Within r2SCAN, an In atom (bonded to 6 O; 3.09 Å from the defect) at an O vacancy holding one H (charge -1; as H on metal; the missing O was bonded to 3 In and 1 Zn; nearest metals Zn at 1.6 Å, In at 1.9 Å, In at 2.4 Å, In at 2.4 Å and Ga at 3.5 Å) in a-InGaZnO4 (remark: not checked against measurements; a learned potential made the glass; metals trap two of the electrons, and in HSE06 such forms are almost never as stable as charge +1; without the cell's charged background, about 0.2 eV higher per unit of positive charge; with the core hole its sign may differ) is found to have a ΔEB(In 1s, initial state) with respect to the pristine-film In average of -0.07 eV and an initial-state contribution to the In 1s binding energy shift, referenced to the same atom with no defect present of -0.12 eV.